Simulation summary

quartz (O2Si) (space group P3221, no. 154), nearest-neighbor Al_Si–K_i pair, charge +1, spin 1/2, about C1 symmetry, nucleus: O with 1 Si at 1.67 Å and 1 Al at 1.79 Å, with the most spin
functional: PBEsol on HSE06 geometries
remark: HSE06, which gave the structure, may spread the hole too far
isotropic ¹⁷O hyperfine coupling a: -23.1 MHz
axial ¹⁷O hyperfine coupling b (A∥ = a + 2b): -67.4 MHz
quadrupole coupling eQVzz/h of ¹⁷O: -5.29 MHz
net spin on the atom (in its Voronoi cell): 0.433 electrons

wurtzite-type GaN with calcium substituted on 25% and niobium on 12.5% of the cation sites, cell relaxed to zero stress, single Ga30Ca12Nb6N48 SQS, all units switched together via the layered hexagonal phase
functional: DFT-PBEsol
remark: the same calculation in r2SCAN+rVV10 missed its lab check; real films switch at far lower fields
intrinsic coercive field from the path's steepest slope (forward): 19.4 MV/cm
intrinsic coercive field from the path's steepest slope (backward): 19.9 MV/cm

gas-phase reaction Y(OMe)3 → YH(OMe)2 + HCHO
functional: transition-state theory on CCSD(T)//PBE0-D3(BJ)
remark: not checked against measurements; the saddle lies below the separated products
log10 of the high-pressure rate constant in s⁻¹ (200 °C): -10.7
log10 of the high-pressure rate constant in s⁻¹ (300 °C): -5.6
log10 of the high-pressure rate constant in s⁻¹ (400 °C): -2.0

one adsorbed Zn atom on an Au(100) substrate
functional: transition-state theory on RPBE with r2SCAN+rVV10's prefactor
remark: the same calculation in r2SCAN+rVV10 missed its lab check on barriers
rate per path of hopping in the easiest direction (25 °C): 54000 s⁻¹
rate per path of hopping in the easiest direction (100 °C): 2.2e+06 s⁻¹
rate per path of hopping in the easiest direction (250 °C): 1.5e+08 s⁻¹
rate per path of hopping in the easiest direction (400 °C): 1.6e+09 s⁻¹

amorphous ternary oxide containing gallium and zinc in a mole ratio of 2 to 1, O atom (bonded to 2 Ga and 1 Zn; 1.56 Å from the defect) at interstitial H (charge -1; as a hydroxyl; nearest metals Ga at 2.3 Å, Zn at 2.4 Å, Ga at 2.5 Å, Ga at 2.5 Å and Zn at 2.7 Å)
functional: HSE06 on r2SCAN geometries
remark: such values missed their lab check; a learned potential made the glass; metals trap two of the electrons; includes a lasting rearrangement of the glass; the sign means little, as η is near 1
quadrupole coupling C_Q of ¹⁷O: -3.83 MHz

NbAs (space group I41md), free-standing 1.13 nm thick (112) film, 10 atomic layers, unlike faces with the top one Nb-terminated, with 3.2 H atoms/nm² adsorbed in an ordered layer on the top face
functional: PBEsol on rescaled r2SCAN geometries
remark: not checked against measurements
adsorption energy per H atom (against ½ H2, negative if bound, without zero-point energy): -1.04 eV

*AlClF2 → *AlF2 + *Cl on the Al/Ru-terminated RuAl(110) facet
functional: rev-vdW-DF2
Al-Cl distance in the transition state (breaking bond): 2.54 Å
magnitude of the transition state's imaginary frequency (rigid slab): 95 cm-1
net Bader charge on the adsorbate in the transition state: -0.21 e
zero-point correction to the forward barrier: -0.02 eV

GaInO4Zn (space group R3m, no. 160), Na_Ga, ordered model, q = -2, n_def = 1×10²⁰ cm⁻³, T = 300 K, BTE-RTA without phonon-carrier scattering
functional: r2SCAN + T-matrix and Boltzmann transport
remark: this method missed its lab check on dopants that give free carriers; the defect's scattering is probably a little low; the real, disordered material conducts heat much less well
phonon mean free path (below which 50% of the heat is carried): 190 nm

amorphous ternary oxide containing indium and zinc in a mole ratio of 5 to 1, In atom (neighbours O at 2.13, 2.15, 2.15 and 2.19 Å; H at 2.01 Å; nearest metal Zn at 3.01 Å; 1.67 Å from the defect) at an O vacancy holding one H (charge -1; as H on metal; the missing O was bonded to 3 In; nearest metals In at 1.7 Å, In at 2.0 Å, In at 2.3 Å, In at 2.9 Å and Zn at 3.4 Å)
functional: DFT-r2SCAN
remark: such values missed their lab check, which had only other elements; a learned potential made the glass; the structure isn't a minimum in HSE06; it may ionize in a larger cell; metals trap two of the electrons, and in HSE06 such forms are almost never as stable as charge +1
quadrupole coupling C_Q of ¹¹⁵In: 327 MHz
field-gradient asymmetry η: 0.27

tetragonal (P42/nmc) HfO2 co-doped with 6.25 at.% Sr and 12.5 at.% Nb (cation basis), cell and ions relaxed to zero stress, single Hf26Nb4Sr2O64 SQS cell
functional: r2SCAN+rVV10
remark: the tetragonal cell is distorted, and is tetragonal only on average
mean Born effective charge of Nb: 6.15 e
mean Born effective charge of Hf: 5.26 e
mean Born effective charge of Sr: 2.59 e
mean Born effective charge of O: -2.60 e

a single Si adatom on W(100)
functional: transition-state theory on RPBE with r2SCAN+rVV10's prefactor
remark: the same calculation in r2SCAN+rVV10 missed its lab check on barriers; the prefactor is assumed, and may be tenfold off
rate per path of exchange with a surface atom (25 °C): 1.2e-23 s⁻¹
rate per path of exchange with a surface atom (100 °C): 2e-16 s⁻¹
rate per path of exchange with a surface atom (250 °C): 3.3e-08 s⁻¹
rate per path of exchange with a surface atom (400 °C): 0.0012 s⁻¹

second transition state in the aqueous cleavage of the Hf-O bond of Hf(OH)3-OY(OH)2(H2O) (a cluster model of doped or mixed HfO2) by HF, 3 further explicit waters, etchant at 1 mol/L, a path on which the metal first binds the new group; at this point: Hf-O breaks and H transfer
functional: ωB97M-V/SMD//B3LYP-D4
Hf-O Wiberg bond order (bond to the leaving group): 0.20
intrinsic atomic orbital charge on the central Hf: 1.80 e
intrinsic atomic orbital charge on the leaving O: -0.75 e

dissociation of adsorbed AlBrI3 into AlI3* and Br* on Al-terminated ZrAl3(110) (D0₂₃ structure)
functional: RPBE//rev-vdW-DF2
remark: only an estimate, as no saddle converged; further bonds break past the saddle
activation barrier from the adsorbed reactant: 0.66 eV

substitutional Ge at the Ga dangling-bond site (three N neighbours) near the interface between Si3N4 and the polar faces of Al0.25Ga0.75N, cation-polar (0001) Al0.25Ga0.75N/Si3N4 interface #1, site 0.6 Å into Al0.25Ga0.75N
functional: DFT-HSE06
remark: one site in one model; shallow levels aren't counted
stable charge with the Fermi level at the VBM of Al0.25Ga0.75N: 2 e
stable charge with the Fermi level at the CBM of Al0.25Ga0.75N: 0.00 e

bare TiN(100), band of the C-H stretch of CH3 bonded to Si (2 modes per cell) at the reacting site after the step SiMe3Cl → SiMe3* + Cl*, 1.2 nm² per periodic cell
functional: r2SCAN+rVV10
remark: such values missed their lab check in r2SCAN+rVV10; the product may have lower forms
harmonic wavenumber (intensity-weighted mean): 3041 cm-1
anharmonic wavenumber (Morse estimate): 2912 cm-1
harmonic wavenumber with D in place of H: 2238 cm-1

regular Si atom (as a self-trapping site) near the interface of HfO2/nitrided SiO2 on Si(001), 2.9 Å into the amorphous SiO2 from interface 3, the second interface of SiO2 with HfO2, at a site bonded to 4 O, Fermi level at the VBM of Si
functional: DFT-HSE06
remark: one site in one model; not checked against measurements
formation energy from the neutral site as built (charge 0): 0.00 eV

hydroxylated m-ZrO2(-111) at a bridging OH coverage of 4.5 nm⁻², surface O atom (bonded to 3 Zr, and to Zr of the adsorbate; 0.8 Å below the adsorbate-free surface's top heavy atom) beside intact adsorbed ZrCp(NMe2)3, adsorbate coverage of 0.75 per nm²
functional: HSE06 ΔSCF on r2SCAN+rVV10 geometries
remark: its lab check passed, but had no case like this; partly dissociated, with a bond stretched by over 18%; a bond of the surface opens
core-level O 1s binding energy (from the vacuum level of the adsorbate-free surface, calibrated to one measured line): 534.40 eV
core-level O 1s binding-energy shift (relative to the substrate's own line): -0.24 eV

B4 OZn, Ni_i, q = +2, S = 2/2, without phonon–carrier scattering, n_def = 1×10²⁰ cm⁻³
functional: r2SCAN + T-matrix and Boltzmann transport
remark: this method missed its lab check on dopants that give free carriers; the defect's scattering is probably a little low; leaves out scattering by the defect's spin or reorientation; the longest shear waves are probably too slow
mean phonon-defect scattering rate (0.5 THz): 0.058 ns⁻¹
mean phonon-defect scattering rate (1 THz): 0.95 ns⁻¹

one F atom on free-standing graphene with a 55-77 Stone-Wales defect, TS geometry for crossing the membrane
functional: r2SCAN+rVV10
remark: bonds of the sheet break open
net spin moment: 1 μB

the reaction Mo(CO)6* → Mo(CO)5* + CO* on Mo(321) precovered with 10.8 H per nm², 1.67 nm² cell
functional: harmonic transition-state theory on optB88-vdW//rev-vdW-DF2
remark: the same calculation in rev-vdW-DF2 missed its lab check on clean surfaces' barriers; it may split as it lands; the saddle has no imaginary mode on a rigid slab; may be too fast, as any rise to the separated fragments isn't counted
log10 of the forward rate constant in s⁻¹ (200 °C): 11.9
log10 of the forward rate constant in s⁻¹ (300 °C): 12.0
log10 of the forward rate constant in s⁻¹ (400 °C): 12.1

a-Ni36Al24O40, melt-quenched, ferromagnetic initial moments
functional: LDA on PBEsol geometries
remark: its elements have begun to separate, so it may depend on the cell's size; one sample has a void; a learned potential made the glass
mean size of an atom's magnetic moment: 0.21 μB
largest size of an atom's magnetic moment: 0.86 μB

(100)-oriented Si0.5Ge0.5 with a 2×1 surface whose dimer atoms each carry one H, etch step (*Si)GeF3 + HF(g) + H2O(g) → *SiH + GeF4(g) + H2O(g) (HF breaking the last Ge-Si back bond, with H2O as the proton's relay; once the site has reacted with 2 HF), initial coordination shell of the reacting Ge: 3 F at 1.73, 1.75 and 1.75 Å plus 1 Si at 2.39 Å, scissile bond 2.39 Å, supercell area 1.22 nm²
functional: transition-state theory on HSE06-D3(BJ)//r2SCAN+rVV10
remark: r2SCAN+rVV10 missed its lab check on barriers; a lower path may exist; one random arrangement of the alloy
log10 of the rate constant of crossing the barrier in s⁻¹ (from the adsorbed state, 25 °C): -30.1
log10 of the rate constant of crossing the barrier in s⁻¹ (from the adsorbed state, 250 °C): -12.6
log10 of the rate constant of crossing the barrier in s⁻¹ (from the adsorbed state, 600 °C): -3.3

ZrSiO4 (space group I41/amd), Ba on Si's site
functional: DFT-HSE06
highest stable charge: 3 e
lowest stable charge: -2 e

HfZrO4 (space group Pc), C on O's site next to C on O's site, an ordered alloy, in its lowest form at each charge
functional: DFT-HSE06
remark: its two charges lie on unlike sites or axes; not checked against measurements
transition level above valence band (+2/0): 3.39 eV
pressure coefficient of the transition level's height above the valence band (+2/0): 0 meV/GPa
pressure coefficient of the transition level's depth below the conduction band (+2/0): 11 meV/GPa